Calculated properties

When an O atom (bonded to 1 In and 3 Zn at 1.89 to 2.11 Å) in amorphous InGaZnO4 generated with a cooling rate of 270 K/ps (defect-free, quenched sample 7) is calculated with LAK on r2SCAN geometries (remark: such values missed their lab check; a learned potential made the glass), the NQCC C_Q for ¹⁷O is -1.94 MHz.